First-principles data

crystal; symmetry; system; functional; remark; result; expt.
Ga3PAsSb; P3m1; on the lattice of In3PAsSb; LDA; doubtful; "C44 26.77 GPa; Poisson's ratio (Voigt–Reuss–Hill average) 0.067; longitudinal wave velocity of the polycrystalline aggregate 3.572 km s⁻¹; polycrystalline shear wave velocity 2.433 km s⁻¹; ΘD (elastic) 258.1 K"; -
Bi2TeSe; P3m1; +1.5% biaxial strain in the (0001) plane; revPBE+D3(BJ); doubtful: the gap is so narrow that the bands may be crossed or inverted; calculated bandgap 0.12 eV; -
RuOCl2; -; two-dimensional crystal, biaxially strained in plane by +1%; GGA-PBE; -; lowest q = 0 optical phonon frequency ν_opt (minus sign if imaginary) 129.7 cm^-1; -
hexagonal SnGe3; P6_3mc; -; r²SCAN; without LO-TO splitting; highest phonon wavenumber at q = 0 (without LO–TO splitting) 266 cm^-1; -
monoclinic SiS2 (silicon(IV) sulfide); C2; -; MACE-MPA-0 (machine-learned potential); -; E_f -0.50 eV/atom; SiS2 (Ibam): formation enthalpy -250.6 kJ/mol (298 K)
monoclinic Ga2AlPAs2; Pm; -; SevenNet-0 (machine-learned potential); -; E_f -0.43 eV/atom; -
monoclinic ScInN2; C2/m; under biaxial strain of +1.5% in the (001) plane; LDA; -; "unit-cell parameter a 14.20 Å; b-axis length 3.272 Å; cell length c 6.299 Å; crystal density 6.585 g/cc; mean NN distance 2.243 Å; smallest first-neighbour distance of nitrogen 2.205 Å"; -
cubic CuRh2P2I2; F-43m; -; MACE-MPA-0 (machine-learned potential); -; "polycrystalline shear modulus in the Voigt-Reuss-Hill approximation 8.69 GPa; VRH Young's modulus 24.65 GPa; C11 61.96 GPa; C12 44.87 GPa; C44 8.78 GPa"; -